First-principles data

compound  symmetry  system  theory  computed smallest valence-to-conduction band gap at the same k-point [eV]
ordered Ge$_{0.5}$Si$_{0.5}$O$_{2}$(010) surface  P2$_{1}$/c  thickness t = 6.6 Å  HSE06@PBE  4.647